Computed values

[r2SCAN] ScNi4As2 (P42/mnm): nearest-neighbour Ni–As distance = 2.34 Å, nearest-neighbour Sc–As distance = 2.82 Å
[r2SCAN+SOC] Ba3P4 (Fdd2) (remark: The undoped crystal's own electrons and holes change the coefficient by 10 μV/K or more up to 10¹⁸ per cm³ at 600 K and up to 10¹⁹ at 900 K, and the second set's often at heavier doping and lower temperature too. Those values, of which some even have their sign reversed, hang on the gap, and on giving electrons and holes the same relaxation time. r2SCAN usually makes a gap too narrow. HSE06 gives these bands a gap of 1.09 eV): thermopower of the undoped material at 300 K assuming DOS-proportional scattering = -137 μV/K, thermopower of the undoped material at 600 K assuming DOS-proportional scattering = -153 μV/K, thermopower of the undoped material at 900 K assuming DOS-proportional scattering = -194 μV/K
[r2SCAN+SOC] sanbornite (BaSi2O5), CB electrons: thermopower S with 1e+18 carriers/cm³ at 300 K = -403 μV/K, thermopower S with 1e+19 carriers/cm³ at 300 K = -212 μV/K, thermopower S with 1e+20 carriers/cm³ at 300 K = -69 μV/K
[r2SCAN+rVV10] SnS2 (R-3m, no. 166): specific heat (300 K) = 0.373 kJ/(kg K)